With RPBE on r2SCAN geometries, we obtain for hafnium in place of an tungsten atom in amorphous Ta40W35Si25 (site average) (remark: not checked against measurements; a learned potential made the glass; only 1 site gave a value; sites were chosen for an easy hop of the host's atom) a binding energy to a neighboring W vacancy (positive = attractive) of -0.25 eV, a vacancy-mediated migration barrier into an adjacent W vacancy of 1.78 eV and an activation energy offset from tungsten self-diffusion by vacancy hopping (migration energy difference minus vacancy binding energy) of -0.56 eV.